Computed values

monoclinic MnSr2O3 (space group C2/c) (+2% biaxial strain in the (001) plane) was studied in PBEsol (remark: not the ground state), where its electron band mass equals 0.76 m₀.
Within MACE-MPA-0 (machine-learned potential), Ir4AgCu (space group Amm2) (+1.2% uniaxial strain along [010]) is found to have a strain energy E_s of 1.121 meV atom⁻¹ and a uniaxial tensile stress (negative in compression) of 1.954 GPa.
orthorhombic Ru2RhSc3Ge3 (space group Amm2) was studied in SevenNet-l3i5 (machine-learned potential), where its wavenumber of the lowest-lying optical phonon at the Brillouin zone centre (negative if imaginary) equals 57.59 cm⁻¹.
orthorhombic Ta3ZrSi2 (space group Fmm2) was studied in HSE06 (remark: doubtful: it includes the strain energy of another functional's geometry), where its enthalpy of formation equals -0.69 eV per atom.
Within r2SCAN, CoNi5O8 (space group F-43m) (+2% biaxial strain in the (111) plane, other dimensions held) (remark: doubtful: the cells may be in different spin or electronic states, so their differences needn't come from the stated change) is found to have a DOS within ~0.4 eV of E_F of 0.772 states/eV per atom, a degree of spin polarisation around E_F of 30.14 % and a max. atomic spin moment m_s of 2.364 Bohr magnetons.
Within optB88-vdW, orthorhombic AsTe (space group Cmcm) is found to have a DOS within ~0.2 eV of E_F of 0.468 states/eV per atom.
Within PBEsol, cubic PtFe2 (space group Fd-3m) (spins up-up-down-down) is found to have a net magnetic moment μ of 0.00 Bohr magnetons per atom.
tetragonal W2Ca3N6 (space group I4/mmm) (+1% biaxial strain in the (001) plane) was studied in r2SCAN, where its theoretical band gap equals 0.00 eV.